Computed values

Q: What does DD-PBE0 on HSE06 geometries give for Ba on Hf's site next to C on O's site in monoclinic HfO2 in P21/c (charge +1, spin 1/2, on the O site with 3 Hf at a mean 2.08 Å, about C1 symmetry, nucleus: Hf with 7 O at 2.03 to 2.24 Å and 1 C at 2.46 Å, 2.46 Å from the atom with the most spin) (remark: this charge is never the stable one; the isotropic part lacks core polarization)?
A: The isotropic hyperfine coupling constant of ¹⁷⁷Hf is -13.6 MHz and the ¹⁷⁷Hf dipolar HFC A_dip (A∥ = A_iso + 2A_dip) is 2.20 MHz.